Formula; Symmetry; Theory; Remark; Formation enthalpy [eV/atom]; experiment
La₃YSc₂O₉; P3m1, trigonal; DFT-HSE06; -; -3.53; -
Ti2Rh2Co2ZnAl; Imma; DFT-PBEsol; -; -0.69; -
Pt7Pd; Fm-3m; DFT-HSE06; doubtful: it includes the strain energy of another functional's geometry; -0.05; -
AgHg₂AlS₄; I4̄2m, tetragonal; DFT-HSE06; -; -0.55; -
BaPbCoGe2; I4mm; DFT (LDA); -; -0.36; -
Ca₃SnF₂; Cmcm, orthorhombic; DFT-HSE06; -; -2.38; -
C₈H₁₄O₆Se₂; P1̄, triclinic; DFT (LDA); doubtful: it includes the strain energy of another functional's geometry; -0.53; -
In₇P₅As₂; I4̄m2, tetragonal; SCAN+rVV10; doubtful: it includes the strain energy of another functional's geometry; -0.30; -
CsScZnF₆; P312, trigonal; SevenNet-0 (machine-learned potential); -; -3.15; -
FeSi; Pm-3m; DFT (LDA); -; -0.69; FeSi (P213): formation enthalpy -80.4 kJ/mol (298 K)
low-temperature monoclinic BaBiO3; P21/c; DFT-PBEsol; -; -1.94; -
InSnO₃; P3̄1m, trigonal; DFT-r2SCAN; -; -1.62; -
UAgSn; P6₃/mmc, hexagonal; SCAN+rVV10; -; -0.01; -
MgAlNO; Pmc2₁, orthorhombic; LAK; doubtful: it includes the strain energy of another functional's geometry; -2.20; -
HfAgCuAl; F4̄3m, cubic; DFT-HSE06; -; -0.18; -
Fr₄HgP₂; R3̄m, rhombohedral; DFT-PBEsol; -; -0.31; -